DFT results

Crystal & Space group & Method & E_f [eV per atom] \\
\hline
Cu2In2O5 & Pna21 & r2SCAN+U+rVV10 & -1.43 \\
Tl2NbV5O16 & P21/m & DFT-r2SCAN & -2.38 \\
Ni6SnSb & P4/mmm & DFT-r2SCAN & -0.12 \\
Nb6AlPb & P4/nmm & DFT-r2SCAN & -0.04 \\